DFT-PBE run on AuCuSn2 in P3m1 finished: N(E) within ~0.4 eV of E_F = 0.345 states/eV per atom
DFT-PBEsol run on Fe₂KAs₂ in I4/mmm, neutral V_K center, 25 atoms per supercell finished: N(E) within ~0.4 eV of E_F = 0.811 states/eV per atom, spin polarization near the Fermi level = -58.67 %, net spin magnetisation per cell = 7.967 Bohr magnetons, largest single-site spin moment (m_max) = 1.188 Bohr magnetons